Simulation summary

We ran PET-MAD-S 1.6 (machine-learned potential) on the neutral point defect Pd_Ag in PtPdAgB (space group R3m) (28-atom cell, from the pure elements) and found that its formation enthalpy is 0.09 eV.

We ran HSE06 on the (110) surface of Co₅Si (space group P4/mmm) (7.3 Å film) (remark: doubtful: the cells may be in different spin or electronic states, so their differences needn't come from the stated change) and found that its near-Fermi-level density of states (DOS, window half-width ≈ 0.2 eV) is 0.207 states/eV per atom, its spin polarisation of the electronic states near the Fermi level is 23.44 % and its maximum site-projected spin moment is 2.252 μB.